First-principles data

Task: estimate the HSE06 hybrid DFT result for stannite Cu2MgSnSe4.
Answer: energy of formation -0.66 eV/atom

Q: What does r2SCAN meta-GGA give for BaTiN2 [Cmce]?
A: The energy of formation is -1.51 eV/atom.

Q: What does r2SCAN meta-GGA give for Rb2PdSe2 [Immm]?
A: The energy of formation is -1.05 eV/atom.

Q: What does r2SCAN+rVV10 give for In4SnTe7 [Pmn21]?
A: The energy of formation is -0.36 eV/atom.

Q: What does r2SCAN0 give for YbO [Fm-3m] (spin polarization neglected)?
A: The energy of formation is -3.11 eV/atom.

Task: estimate the HSEsol result for Ag8Mg16InGa7Te32 [I-42m].
Answer: energy of formation -0.68 eV/atom

Task: estimate the r2SCAN meta-GGA result for HfTi3N [C2/m].
Answer: energy of formation -0.76 eV/atom

Task: estimate the r2SCAN meta-GGA result for Th3InC2 [P63/mmc].
Answer: energy of formation -0.43 eV/atom

Task: estimate the r2SCAN meta-GGA result for BaAu3Bi3 [P63/m].
Answer: energy of formation -0.39 eV/atom

Q: What does r2SCAN meta-GGA give for Ti5Sn2N3 [R-3m]?
A: The energy of formation is -1.31 eV/atom.

Task: estimate the r2SCAN+rVV10 result for ScAlN2 [Pmc21].
Answer: energy of formation -1.76 eV/atom

Q: What does HSE06 hybrid DFT give for Mg7GaV8O16 [P-1]?
A: The energy of formation is -2.50 eV/atom.